According to r2SCAN, Sc2SiTe (No. 160) has a ρλ figure of merit for basal-plane transport of 66.64 10⁻¹⁶ Ω m² and a ρλ figure of merit for c-axis transport of 45.38 10⁻¹⁶ Ω m².
According to TM, AlTi2C (No. 166) has a ρλ figure of merit for basal-plane transport of 12.97 10⁻¹⁶ Ω m², a ρλ figure of merit for c-axis transport of 63.58 10⁻¹⁶ Ω m² and an energy relative to the P63/mmc phase of 46.46 meV atom⁻¹.
At the r2SCAN level, SnIn2Au (No. 119) shows a ρλ figure of merit for basal-plane transport of 8.644 10⁻¹⁶ Ω m² and a ρλ figure of merit for c-axis transport of 9.151 10⁻¹⁶ Ω m².
According to PBEsol, Sr2ZnAgP2 (P-6m2) has a ρλ figure of merit for basal-plane transport of 14.66 10⁻¹⁶ Ω m², a ρλ figure of merit for c-axis transport of 75.46 10⁻¹⁶ Ω m², an isotropic Poisson ratio (VRH) of 0.286, a polycrystalline longitudinal elastic wave velocity v_l of 4.378 km s⁻¹, an isotropic aggregate V_S of 2.396 km s⁻¹ and a Debye temperature (elastic) of 282.7 K.
According to r2SCAN, ZnCa2Sr (No. 123) has a ρλ figure of merit for basal-plane transport of 18.38 10⁻¹⁶ Ω m² and a ρλ figure of merit for c-axis transport of 16.93 10⁻¹⁶ Ω m².
At the PBEsol level, GaZnAgSr (No. 160) shows a ρλ figure of merit for basal-plane transport of 11.62 10⁻¹⁶ Ω m², an isotropic Poisson ratio (VRH) of 0.299, a polycrystalline longitudinal elastic wave velocity v_l of 3.578 km s⁻¹, an isotropic aggregate V_S of 1.916 km s⁻¹ and a Debye temperature (elastic) of 223.7 K.
At the r2SCAN level, Ru3Si (P4/mmm) shows a ρλ figure of merit for basal-plane transport of 7.467 10⁻¹⁶ Ω m² and a ρλ figure of merit for c-axis transport of 11.72 10⁻¹⁶ Ω m².
According to r2SCAN, TaZnN2 (No. 123) has a ρλ figure of merit for basal-plane transport of 10.73 10⁻¹⁶ Ω m² and a ρλ figure of merit for c-axis transport of 13.16 10⁻¹⁶ Ω m².
According to r2SCAN, ScCu3 (No. 139) has a ρλ figure of merit for basal-plane transport of 9.988 10⁻¹⁶ Ω m² and a ρλ figure of merit for c-axis transport of 19.61 10⁻¹⁶ Ω m².
At the PBEsol level, In (I4/mmm) shows a ρλ figure of merit for basal-plane transport of 7.308 10⁻¹⁶ Ω m² and a ρλ figure of merit for c-axis transport of 6.844 10⁻¹⁶ Ω m².
According to r2SCAN, GaLiTe2 (No. 166) has a ρλ figure of merit for basal-plane transport of 31.89 10⁻¹⁶ Ω m² and a ρλ figure of merit for c-axis transport of 97.34 10⁻¹⁶ Ω m².
At the r2SCAN level, AuB (No. 139) shows a ρλ figure of merit for basal-plane transport of 7.905 10⁻¹⁶ Ω m² and a ρλ figure of merit for c-axis transport of 23.85 10⁻¹⁶ Ω m².
According to PBEsol, PdPtSi (No. 129) has a ρλ figure of merit for basal-plane transport of 29.93 10⁻¹⁶ Ω m², a ρλ figure of merit for c-axis transport of 44.61 10⁻¹⁶ Ω m², an isotropic Poisson ratio (VRH) of 0.388, a polycrystalline longitudinal elastic wave velocity v_l of 4.732 km s⁻¹, an isotropic aggregate V_S of 2.024 km s⁻¹ and a Debye temperature (elastic) of 280.3 K.
At the PBEsol level, CuAg2W (No. 139) (keeping the WRh2Cu lattice) shows a ρλ figure of merit for basal-plane transport of 11.63 10⁻¹⁶ Ω m² and a ρλ figure of merit for c-axis transport of 13.26 10⁻¹⁶ Ω m².
At the r2SCAN level, MoWSi2 (No. 99) shows a ρλ figure of merit for basal-plane transport of 19.35 10⁻¹⁶ Ω m² and a ρλ figure of merit for c-axis transport of 26.19 10⁻¹⁶ Ω m².
At the PBEsol level, Ag2MgCa3 (No. 123) shows a ρλ figure of merit for basal-plane transport of 11.12 10⁻¹⁶ Ω m², a ρλ figure of merit for c-axis transport of 12.18 10⁻¹⁶ Ω m², an isotropic Poisson ratio (VRH) of 0.308, a polycrystalline longitudinal elastic wave velocity v_l of 3.752 km s⁻¹, an isotropic aggregate V_S of 1.978 km s⁻¹ and a Debye temperature (elastic) of 221.7 K.
According to optPBE-vdW, TiScMg (No. 156) (keeping the MgScZr lattice) has a ρλ figure of merit for basal-plane transport of 18.28 10⁻¹⁶ Ω m² and a ρλ figure of merit for c-axis transport of 36.84 10⁻¹⁶ Ω m².
At the PBEsol level, TaLaAs2 (No. 166) (keeping the LaHfAs2 lattice) shows a ρλ figure of merit for basal-plane transport of 21.14 10⁻¹⁶ Ω m² and a ρλ figure of merit for c-axis transport of 32.04 10⁻¹⁶ Ω m².
At the r2SCAN level, AlB (No. 160) shows a ρλ figure of merit for basal-plane transport of 10.71 10⁻¹⁶ Ω m² and a ρλ figure of merit for c-axis transport of 7.854 10⁻¹⁶ Ω m².
At the TM level, AlRuMo (No. 107) shows a ρλ figure of merit for basal-plane transport of 11.90 10⁻¹⁶ Ω m² and a ρλ figure of merit for c-axis transport of 11.85 10⁻¹⁶ Ω m².
According to WC, Au (ε_[001] = -1.5%, uniaxial) has a ρλ figure of merit for basal-plane transport of 8.340 10⁻¹⁶ Ω m² and a ρλ figure of merit for c-axis transport of 8.498 10⁻¹⁶ Ω m².
At the PBEsol level, Zr3Zn (I4/mmm) shows a ρλ figure of merit for basal-plane transport of 19.07 10⁻¹⁶ Ω m² and a ρλ figure of merit for c-axis transport of 23.57 10⁻¹⁶ Ω m².
According to r2SCAN, GaPd2La (No. 166) has a ρλ figure of merit for basal-plane transport of 9.891 10⁻¹⁶ Ω m² and a ρλ figure of merit for c-axis transport of 18.77 10⁻¹⁶ Ω m².
At the r2SCAN level, HfPtPdZn (I-4m2) shows a ρλ figure of merit for basal-plane transport of 32.43 10⁻¹⁶ Ω m² and a ρλ figure of merit for c-axis transport of 167.2 10⁻¹⁶ Ω m².